First-principles data

We ran WC on a (1 0 0)-oriented tetragonal S1 Se2 Te1 Zn4 surface (space group I-42m) (8.5 Å thin film) and found that its ionization potential (IP) is 4.56 eV.

When a 2D sheet of trigonal As1 Br1 Pt1 (space group P3m1) (thickness of 3 layers) is calculated with PBE+D3(BJ) (remark: doubtful), the ionization potential (IP) is 4.19 eV.